DFT results

With HSE06 ΔSCF on r²SCAN+rVV10 geometries, we obtain for a surface Zn atom (bonded to 4 O, and to Cl of the adsorbate; 1.0 Å below the adsorbate-free surface's top heavy atom) beside intact adsorbed BCl3 on ZnO(0001) (wurtzite, hydroxylated, 5.6 bridging OH/nm²) (adsorption density 0.92 nm⁻²) (remark: its lab check passed, but had no case like this; the slab has an unscreened polarization field; the slab's own field lowers the top's lines by roughly 0.2 eV against the substrate's; at best metastable, as a reacted form is lower; a bond of the surface opens) a core-level Zn 2p3/2 binding-energy shift (relative to the substrate's own line) of 0.08 eV.